We ran HSE06 on SrAg5Ga (I-4m2) (remark: doubtful: it includes the strain energy of another functional's geometry) and found that its energy of formation is -0.16 eV per atom. When Ta2Nb (P4/nmm) is calculated with PET-OMat-S (machine-learned potential), the energy of formation is 0.00 eV per atom. When Ag3HF2 (P-3m1) is calculated with rev-vdW-DF2, the energy of formation is -0.61 eV per atom. When CuPS (Pmn21) is calculated with HSE06, the energy of formation is -0.02 eV per atom. We ran HSE06 on NbMn4Al (F-43m) and found that its energy of formation is 0.14 eV per atom. When Sr4IrAu (P4/mmm) is calculated with LAK (remark: doubtful: it includes the strain energy of another functional's geometry), the energy of formation is -0.44 eV per atom. We ran HSE06 on RbKTe (P4/nmm) and found that its energy of formation is -1.10 eV per atom. When TaRuNiAl (P4mm) is calculated with MACE-MPA-0 (machine-learned potential) (remark: doubtful: it relaxed to a cell whose proportions differ from the given one's by over 8%), the energy of formation is -0.50 eV per atom. We ran rev-vdW-DF2 on Mg2Al2Se3Te2 (P-3m1) and found that its energy of formation is -0.90 eV per atom. We ran r2SCAN+D3(BJ) on SbScSe2Te (Cm) and found that its energy of formation is -1.02 eV per atom. We ran optB88-vdW on Li2MgHgN2 (R3m) and found that its energy of formation is -0.52 eV per atom. When Cs3RbH4Se4 (P1) is calculated with AM05, the energy of formation is -0.86 eV per atom. We ran MACE-MPA-0+D3(BJ) (machine-learned potential) on GaSc3N4 (R-3m) and found that its energy of formation is -1.64 eV per atom. When Ag3O (P-31m) is calculated with HSE06, the energy of formation is 0.01 eV per atom. When Ag4HClBr2 (P2/m) is calculated with SevenNet-0 (machine-learned potential), the energy of formation is -0.23 eV per atom. We ran PET-OMat-S (machine-learned potential) on ScNbFe4 (F-43m) and found that its energy of formation is -0.20 eV per atom. When BaPdZn3 (I4mm) is calculated with r2SCAN-L, the energy of formation is -0.38 eV per atom. We ran PBEsol on SrCaSc4O8 (F-43m) and found that its energy of formation is -3.43 eV per atom. When In5N2P2As (R3m) is calculated with r2SCAN, the energy of formation is -0.06 eV per atom. We ran r2SCAN on vacancy-ordered double perovskite cesium hexaiodotellurate(IV) and found that its energy of formation is -1.11 eV per atom. We ran LDA on CsScTe2 (C2/c) and found that its energy of formation is -1.19 eV per atom. When NaRhO2 (R3m) is calculated with r2SCAN, the energy of formation is -1.34 eV per atom. We ran HSE06 on CsKTe (P42/mmc) and found that its energy of formation is -1.11 eV per atom. We ran AM05 on K4GaI5 (I4) (remark: doubtful: it includes the strain energy of another functional's geometry) and found that its energy of formation is -1.28 eV per atom. When Ba2Cd2Au4LiZn (C222) is calculated with PET-MAD-S 1.6 (machine-learned potential), the energy of formation is -0.58 eV per atom. When Sc6BiAs2Se3 (C2/m) is calculated with AM05, the energy of formation is -1.44 eV per atom. When Rb5NaO2Te (P4/mmm) is calculated with HSE06, the energy of formation is -0.98 eV per atom. When La3SeS2 (P-3m1) is calculated with PBEsol, the energy of formation is -2.18 eV per atom. When SrCoO2 (P3121) is calculated with r2SCAN, the energy of formation is -2.01 eV per atom. We ran WC on MgAg2SiTe4 (I-4) and found that its energy of formation is -0.18 eV per atom. When WMoPt2 (I4/mmm) is calculated with r2SCAN, the energy of formation is -0.23 eV per atom. When NaMgBO3 (P-1) is calculated with LDA, the energy of formation is -2.72 eV per atom.